Simulation summary

Within DFT (r2SCAN), NaCaPdH4 (sodium calcium palladium hydride) [I4mm] is found to have a mass per unit volume of 3.62 g/cm³, a ΔE vs. competing phases of 96 meV per atom, a crystal binding energy relative to isolated atoms of 2.77 eV atom⁻¹ and a density of states at the Fermi energy of 0.07 per eV per atom.
Within DFT (r2SCAN), Pr3AgO6 (praseodymium silver oxide) [P-1] is found to have a V/N of 15.4 A^3/atom.
YSnSbO6 [P312] was studied in hybrid DFT (HSE06), where its V/N equals 13.0 A^3/atom.
K2AgFeF6 (potassium silver iron fluoride) [Fm-3m] was studied in r2SCAN+U, at 0 K, by one route, where its spontaneous polarisation equals 0.0 μC cm⁻².
Ag6ZnGa [Fm-3m] was studied in DFT-PBEsol, where its mass per unit volume equals 10.03 g/cm³ and its density of states at the Fermi energy equals 0.28 per eV per atom.
Within r2SCAN, for the best-conducting or the mean polarisation, Ca2Cu [Pnma] is found to have a lowest plasmon energy ħω_p (highest-conductivity or averaged polarization) of 9.07 eV.
Within DFT (r2SCAN), wurtzite lithium chloride is found to have an inverse absorption coefficient α⁻¹ at 30.4 nm from time-dependent density functional theory of 498.6 nm, an inverse absorption coefficient α⁻¹ at 58.4 nm from time-dependent density functional theory of 15.2 nm, a TD-DFT reflectivity R at λ = 30.4 nm of 0.18 %, a TD-DFT reflectivity R at λ = 58.4 nm of 5.9 % and an α⁻¹(30.4 nm)/α⁻¹(58.4 nm) of 32.8.
Zr6CoSb2 [P-62m] (wavelength: 633, thickness: 10) was studied in r2SCAN, for the best-conducting or the mean polarisation (remark: above a zero of ε1 at 0.95 eV that is too damped to count), where its lowest plasmon energy ħω_p (highest-conductivity or averaged polarization) equals 17.33 eV.
Within DFT (r2SCAN), HfRh [Pm-3m] is found to have a hyperbolic bandwidth of 0.00 eV, a chroma C* of 25, a color coordinate L* of 65, a color coordinate a* of 24, a colour coordinate b* of 7 and a minimum plasma energy over polarizations of 7.09 eV.
RhTe2 [Fm-3m] was studied in DFT (r2SCAN), where its hyperbolic bandwidth equals 0.00 eV, its chroma C* equals 3, its color coordinate L* equals 76, its color coordinate a* equals 2, its colour coordinate b* equals -2 and its minimum plasma energy over polarizations equals 5.05 eV.
Within DFT (r2SCAN), intermetallic TaNb2Sn [P4_2/mmc] is found to have a net magnetization of 0.00 μ_B/atom.
Ca2Ti2P2H [I4/mmm] was studied in anisotropic Eliashberg theory in PBEsol, where its critical temperature within the anisotropic Migdal–Eliashberg formalism equals 0.0 K.
Within DFT (r2SCAN), DyMgPb [I4/mmm] is found to have a V/N of 26.1 A^3/atom.
Within r2SCAN+rVV10, from the Fermi surface, Ca2ZnN (calcium zinc nitride) [Cmcm] is found to have a ⟨ω_p⟩ of 3.05 eV.
Within DFT-PBEsol, ScCuAs2 (scandium copper arsenide) [P4/nmm] is found to have a V/N of 16.3 A^3/atom.
TlC2O2 [C2/m] was studied in HSE06, on the structure from r2SCAN, where its high-frequency dielectric constant (HSE06) equals 4.00.
intermetallic ZrGa2Al [I4/mmm] was studied in DFT (r2SCAN), where its ρ(300 K) for 8 nm × 8 nm wire from r2SCAN equals 24.9 micro-ohm cm.
Sc3CrC4 (scandium chromium carbide) [Immm] was studied in DFT-PBEsol, where its largest atomic magnetic moment equals 1.45 μB, its spontaneous magnetization equals 0.00 T, its spin polarization ratio at the Fermi energy (absolute value) equals 0.0 % and its ferromagnetic stabilization energy relative to the lowest competing magnetic order equals -45 meV per magnetic atom.
Within r2SCAN, for one domain at 0 K, barium magnesium tetrafluoride [Cmc2_1] is found to have a magnitude of the longitudinal piezoelectric coefficient d_33 along c of 9.0 pC/N.
Within DFT (r2SCAN), ScTaN2 (scandium tantalum nitride) [R-3m] is found to have a net magnetization of 0.00 μ_B/atom.
CaTaN2 (calcium tantalum nitride) [R-3m] was studied in DFT (r2SCAN), where its net magnetization equals 0.00 μ_B/atom.
Within DFT-PBE, Na3Ag3Sb2 [P-3m1] is found to have a net magnetization of 0.00 μ_B/atom.
Within r2SCAN+rVV10, AgI3 (silver iodide) [R-3m] is found to have a V/N of 38.2 A^3/atom.
intermetallic Mg2CdIn [P4/mmm] was studied in DFT (r2SCAN), where its V/N equals 21.9 A^3/atom.
Within a calculation of effective masses (r2SCAN on HSE06's structure, without spin-orbit coupling), cubic BaSnO3 [Pm-3m] is found to have a depth of the highest opposite-spin valence state below the valence band maximum of 0.00 eV.
KBi3O4I2 [Amm2] was studied in DFT (r2SCAN), where its theoretical bandgap energy equals 2.22 eV.
MgGaGeN3 [P2_1] was studied in hybrid DFT (HSE06), where its V/N equals 11.6 A^3/atom.
Within DFT (r2SCAN), bismuth orthophosphate [C2] is found to have a net magnetization of 0.00 μ_B/atom.
Within GW (G0W0@r2SCAN), Cs2Te5 (cesium telluride) [C2/m] (start: r²SCAN) is found to have a theoretical bandgap energy of 1.17 eV.
Within DFT-PBEsol, Y2ThIrBr3 [P21/m] is found to have a V/N of 30.2 A^3/atom.
intermetallic AcIr3Al2 [P6/mmm] was studied in DFT-PBEsol, where its electron-phonon-coupling-weighted log-average phonon energy equals 8.7 meV, its London magnetic penetration depth of the defect-free crystal equals 48 nm, its intrinsic coherence length ξ_0 equals 91 nm, its relative spread of the superconducting gap Δ_k across the Fermi surface equals 126 % and its electron–phonon coupling constant times mean square phonon energy equals 150 meV².
As measured, CaMg2Sb2 (P-3m1) has a density of 3.95 g/cm³ (Al2CaSi2 type, direct density measurement). CaMg2Sb2 [P-3m1] was studied in r2SCAN+rVV10, where its mass per unit volume equals 3.92 g/cm³, its ΔE vs. competing phases equals -102 meV per atom and its crystal binding energy relative to isolated atoms equals 3.17 eV atom⁻¹.